Calculated properties

rigid-ion Morse (force field) gives orthorhombic GeSi3O8 (Cmmm) (-0.8% equibiaxial strain in (001)) an energy relative to the unstrained cell of 1.513 meV/atom and a mean in-plane stress, positive in tension of -3.606 GPa.
GFN1-xTB (tight binding) predicts that trigonal Sn2GeSi (P3m1) (+3% uniaxial deformation along [0001]) has an energy relative to the unstrained cell of 6.146 meV/atom and a uniaxial stress, positive in tension of 2.108 GPa.
PET-OMat-S (machine-learned potential) predicts that rhombohedral FeRuBi2O6 (R3) (+1% equibiaxial strain in (0001)) has an energy relative to the unstrained cell of 1.782 meV/atom and a mean in-plane stress, positive in tension of 2.150 GPa.
Stillinger-Weber (force field) predicts that HgZnS2 (P63mc) (+2.4% uniaxial strain along [11-20]) has an energy relative to the unstrained cell of 3.400 meV/atom and a uniaxial stress, positive in tension of 2.050 GPa.
EAM (force field) predicts that orthorhombic NiPdPtFe (Pmmm) (-1% uniaxial deformation along [010]) has an energy relative to the unstrained cell of 0.368 meV/atom and a uniaxial stress, positive in tension of -0.897 GPa.
r2SCAN gives orthorhombic Sn2NiCu5 (Pmm2) (+2.4% uniaxial deformation along [001]) (remark: doubtful) an energy relative to the unstrained cell of 2.137 meV/atom.
SevenNet-l3i5 (machine-learned potential) predicts that tetragonal ZrHfO4 (I4_1/a) (+1% uniaxial deformation along [001]) has an energy relative to the unstrained cell of 0.822 meV/atom and a uniaxial stress, positive in tension of 2.246 GPa.
CHGNet 0.3.0 (machine-learned potential) predicts that tetragonal BeTeO4 (I-4) (under +1.8% shear between [100] and [001]) has an energy relative to the unstrained cell of -0.014 meV/atom and a shear stress of 0.054 GPa.
MACE-MPA-0+D3(BJ) (machine-learned potential) predicts that monoclinic Zn4MgO5 (C2/m) (-1% equibiaxial strain in (001)) has an energy relative to the unstrained cell of 1.808 meV/atom and a mean in-plane stress, positive in tension of -2.984 GPa.
GFN1-xTB (tight binding) predicts that 3C-SiC (F-43m) (+3% shear strain between [001] and [110]) has an energy relative to the unstrained cell of 5.602 meV/atom and a shear stress of 5.311 GPa.
PBE predicts that rhombohedral Al2GaInSe6 (R3) (+2.4% equibiaxial strain in (0001)) has an energy relative to the unstrained cell of 10.56 meV/atom and a mean in-plane stress, positive in tension of 3.058 GPa.
LDA gives orthorhombic SnIn3Au2Pd2 (Amm2) (+2.4% uniaxial deformation along [001]) (remark: doubtful) an energy relative to the unstrained cell of 2.066 meV/atom.
PET-MAD-S 1.6+D3(BJ) (machine-learned potential) gives monoclinic InSc2Y3N6 (Pm) (under +3.6% shear between [100] and [010]) an energy relative to the unstrained cell of 6.467 meV/atom and a shear stress of 4.440 GPa.
PET-OMat-S (machine-learned potential) gives cubic CdF2 (-4.5% uniaxial deformation along [110]) an energy relative to the unstrained cell of 5.161 meV/atom and a uniaxial stress, positive in tension of -2.836 GPa.
EAM (force field) gives trigonal AlCuAg (P3m1) (-1.2% uniaxial deformation along [0001]) an energy relative to the unstrained cell of 0.997 meV/atom and a uniaxial stress, positive in tension of -1.724 GPa.
SevenNet-l3i5 (machine-learned potential) gives hexagonal TaN (P6_3/mmc) (-1.5% equibiaxial strain in (11-20)) an energy relative to the unstrained cell of 8.346 meV/atom and a mean in-plane stress, positive in tension of -8.158 GPa.
SevenNet-l3i5 (machine-learned potential) predicts that orthorhombic W3TaSi8 (Pmmm) (+3% equibiaxial strain in (001)) has an energy relative to the unstrained cell of 31.67 meV/atom and a mean in-plane stress, positive in tension of 11.69 GPa.
PBEsol gives rhombohedral AlCu2Ag2 (R3m) (+2.4% uniaxial deformation along [0001]) an energy relative to the unstrained cell of 3.260 meV/atom.
rigid-ion Morse (force field) predicts that corundum-type Cr2O3 (-1.5% uniaxial deformation along [0001]) has an energy relative to the unstrained cell of 1.753 meV/atom and a uniaxial stress, positive in tension of -3.769 GPa.
PBEsol gives Mg2CdZnO4 (P4/mmm) (-1% biaxial strain in the (110) plane) an energy relative to the unstrained cell of 2.187 meV/atom and a mean in-plane stress, positive in tension of -3.060 GPa.
PET-OMAD-S (machine-learned potential) predicts that FeNi2O4 (Fd-3m) (+0.8% biaxial strain in the (001) plane) has an energy relative to the unstrained cell of 0.398 meV/atom and a mean in-plane stress, positive in tension of 0.876 GPa.
SevenNet-0 (machine-learned potential) gives monoclinic Sc2YLaO6 (Cm) (+1% equibiaxial strain in (001)) an energy relative to the unstrained cell of 0.680 meV/atom and a mean in-plane stress, positive in tension of 0.793 GPa.
rev-vdW-DF2 predicts that O3-ScNaO2 (under biaxial strain of +4.5% in the (0001) plane, other dimensions fixed) has an energy relative to the unstrained cell of 45.39 meV/atom and a mean in-plane stress, positive in tension of 12.60 GPa.
PET-OMat-S (machine-learned potential) predicts that rhombohedral Ru7W3Ti3 (R3m) (-2.4% equibiaxial strain in (0001)) has an energy relative to the unstrained cell of 18.63 meV/atom and a mean in-plane stress, positive in tension of -8.825 GPa.
LCBOP (force field) gives lonsdaleite (C) (P63/mmc) (+1% biaxial strain in the (0001) plane) an energy relative to the unstrained cell of 4.334 meV/atom and a mean in-plane stress, positive in tension of 11.96 GPa.
SevenNet-l3i5+D3(BJ) (machine-learned potential) predicts that monoclinic SrBaTe2O6 (Pm) (under biaxial strain of +3% in the (001) plane, other dimensions fixed) has an energy relative to the unstrained cell of 10.92 meV/atom and a mean in-plane stress, positive in tension of 2.989 GPa.
rev-vdW-DF2 predicts that monoclinic Mo3WSeTe7 (Pm) (under biaxial strain of +2.4% in the (001) plane, other dimensions fixed) (remark: doubtful) has an energy relative to the unstrained cell of 14.38 meV/atom.
PET-OMat-S (machine-learned potential) predicts that cubic Sn3Sb2 (Pn-3m) (+2% equibiaxial strain in (001)) has an energy relative to the unstrained cell of 1.935 meV/atom and a mean in-plane stress, positive in tension of 0.303 GPa.
EAM (force field) predicts that TaWMo (Fmm2) (+1.5% uniaxial strain along [100]) has an energy relative to the unstrained cell of 2.998 meV/atom and a uniaxial stress, positive in tension of 3.861 GPa.
PBEsol predicts that Zr5CN4 (C2/m) (+3% biaxial strain in the (001) plane) (remark: doubtful) has an energy relative to the unstrained cell of 34.38 meV/atom.
PBE+D3(BJ) gives tetragonal In4P2AsSb (P-4m2) (under biaxial strain of +1.5% in the (001) plane, other dimensions fixed) an energy relative to the unstrained cell of 4.728 meV/atom and a mean in-plane stress, positive in tension of 1.693 GPa.
PBE+D3(BJ) predicts that WMoS3Te (P3m1) (-3% biaxial strain in the (0001) plane) has an energy relative to the unstrained cell of 29.80 meV/atom and a mean in-plane stress, positive in tension of -8.771 GPa.